Computed values

C14H8N2 (P2_1), external pressure of 3 GPa; r²SCAN+D3(BJ) (remark: doubtful: two programs disagree under rVV10); hole conductivity effective mass (directional harmonic mean) 1.795 m₀